Calculated properties

Zr$_{4}$MnPd$_{3}$ in No. 123
functional: r2SCAN
⟨μ$_{spin}$(Mn)⟩ including induced moments: 2.35 Bohr magnetons

La3Ni2Rh7 in R-3m
functional: r2SCAN
ρλ product along the least favorable axis: 21.3 ×10⁻¹⁶ Ω m²